Q: What does r2SCAN meta-GGA give for a neutral gallium vacancy defect (Vac_Ga) (4-fold site) in ScPt2Ga7 (space group No. 139) (30-atom host supercell, chemical potentials taken from the elemental phases)?
A: The energy of formation is 1.15 eV.